Calculations on RuSi in Pm-3m (in shear on (110) along [1-11], other stresses relaxed) with DFT-r2SCAN yield a stiffness of the softest long-wavelength acoustic mode at a shear strain of 10.5% of 64.5 GPa.
Calculations on W5Si3 in I4/mcm (W5Si3-type structure, in tension along [001], other stresses relaxed) with DFT-r2SCAN (remark: past the first instability in r2SCAN) yield a ρv² of the slowest elastic wave at 7.5% elongation of -136.5 GPa, a ρv² of the slowest elastic wave at 12.5% elongation of 20.8 GPa, a ρv² of the slowest elastic wave at 20% elongation of -513.9 GPa and a ρv² of the slowest elastic wave at 30% elongation of -23.6 GPa.
With r2SCAN+rVV10, we obtain for SnS₂ in P-3m1 (1T polytype, in tension along [0001], other stresses relaxed) a ρv² of the slowest elastic wave at 8.8% elongation of 1.7 GPa.
With DFT-r2SCAN, we obtain for VAl₃ in I4/mmm (D022 structure, in tension along [001], other stresses relaxed) (remark: run without spin, though a magnetic state lies lower at the highest stress; past the first instability in r2SCAN) a ρv² of the slowest elastic wave at 17.5% elongation of -1.4 GPa and a ρv² of the slowest elastic wave at 20% elongation of -179.5 GPa.
Calculations on NaCl in Fm-3m (in tension along [110], other stresses relaxed) with DFT-r2SCAN yield a ρv² of the slowest elastic wave at 18.1% elongation of 3.3 GPa and a ρv² of the slowest elastic wave at 20% elongation of 2.4 GPa.
With DFT-r2SCAN, we obtain for TaAl₃ in I4/mmm (D022 structure, in uniaxial strain normal to (100), lateral lattice held) (remark: past the first instability in r2SCAN) a ρv² of the slowest elastic wave at 18% elongation of 1.6 GPa and a ρv² of the slowest elastic wave at 21% elongation of -6.0 GPa.
With DFT-r2SCAN, we obtain for PtAl₂ in Fm-3m (fluorite-type structure, under a constant hydrostatic pressure of 4 GPa, in tension along [111], other stresses relaxed, stress and strain counted from the hydrostatic state) (remark: past the first instability in r2SCAN) a ρv² of the slowest elastic wave at 15% elongation of -2.8 GPa, a ρv² of the slowest elastic wave at 17.5% elongation of -1.1 GPa, a ρv² of the slowest elastic wave at 20% elongation of -2.3 GPa and a ρv² of the slowest elastic wave at 30% elongation of -14.1 GPa.
With DFT-r2SCAN, we obtain for ZrSi₂ in Cmcm (C49 structure, axes c < a < b, in tension along [100], other stresses relaxed) a ρv² of the slowest elastic wave at 7.5% elongation of 64.2 GPa.
With DFT-r2SCAN, we obtain for GeTe in R3m (polar rhombohedral structure, in uniaxial strain normal to (10-10), lateral lattice held) a ρv² of the slowest elastic wave at 3% elongation of 0.6 GPa.
Calculations on AlN in F-43m (in tension along [111], other stresses relaxed) with DFT-r2SCAN yield a ρv² of the slowest elastic wave at 12.5% elongation of 50.0 GPa.
With DFT-r2SCAN, we obtain for CoAl in Pm-3m (in biaxial tension in (100), equal strains in the plane, free along its normal) (remark: run without spin, though a magnetic state lies lower at the highest stress) a ρv² of the softest acoustic branch as q → 0 (ε_biaxial = 4%) of 27.3 GPa.
Calculations on CuAl2 in I4/mcm (C16 structure, in tension along [110], other stresses relaxed) with DFT-r2SCAN yield a ρv² of the slowest elastic wave at 2.5% elongation of 13.3 GPa.